Computed values

Within Meep, on r²SCAN+D4, MgHfTe2Br2 in #164 (gap: HSE06, wavelength: 193, period: 100, width: 30, height: 150) is found to have a wire-grid extinction ratio (ER) at λ = 193 nm of 34.0 dB and a wire-grid polarizer transmittance at 193 nm of 30 %.
Within an independent-particle absorption spectrum (r²SCAN, shifted to HSE06's gap), Cu12Si5O16 in #197 is found to have a theoretical optical absorption edge minus bandgap of 0.96 eV, a birefringence at 589 nm of 0.000 and a refractive index at a wavelength of 589 nm of 1.77.
Within r²SCAN+rVV10, ReB2S4 in #2 is found to have a ρ of 4.97 g/cm^3, a formation energy ΔE_cp relative to the most competing phases of 32 meV atom⁻¹ and an atomization energy per atom of 5.23 eV/atom.
ScBeAs in #187 was studied in r²SCAN+rVV10, where its mean atomic volume equals 15.0 Å³ per atom.
Within r²SCAN, the (11-20) surface of wurtzite GaN in P63mc is found to have an E_surf of 1.96 J/m^2.
Within GGA-PBEsol, Ra4PdPt4Cd in #12 is found to have a mean atomic volume of 26.6 Å³ per atom.
Within HSE06, NbP2S8 in #118 is found to have a net magnetic moment μ of 0.00 μB per atom.
Within r²SCAN+rVV10, K2BaMo2O8 in R-3m is found to have a formation enthalpy of -2.54 eV/atom.
RhPdIn2 in Fm-3m was studied in r²SCAN+rVV10, where its bulk modulus B_0 equals 160 GPa.
HgZn2S3 in #44 was studied in HSE06, where its theoretical E_g^dir equals 2.01 eV, its ρ equals 5.44 g/cm^3 and its formation energy ΔE_cp relative to the most competing phases equals 9 meV atom⁻¹.
The (021) face of InAs2Se6 in #15 was studied in r²SCAN+rVV10, where its E_surf equals 0.19 J/m^2.
The (112) surface of FeAlN2 in P-4m2 was studied in r²SCAN, where its E_surf equals 2.17 J/m^2.
SiC in #61 was studied in r²SCAN, where its modulus of elasticity in shear equals 163 GPa and its modulus of elasticity equals 389 GPa. Experimentally, SiC (phase not stated) has a shear modulus of 169 GPa (296 K, listed among synthetic fibers) and a Young's modulus of 400 GPa (whisker).
ZnBeIn4S8 in #216 was studied in HSE06, where its theoretical electronic band gap equals 2.45 eV.
Cu3ZnS4 in #215 was studied in isotropic Eliashberg theory in r²SCAN, where its superconducting transition temperature from isotropic Eliashberg theory equals 1.0 K.
PmCu2BS4 in #40 was studied in r²SCAN, where its ρ equals 5.04 g/cm^3 and its formation energy ΔE_cp relative to the most competing phases equals 37 meV atom⁻¹.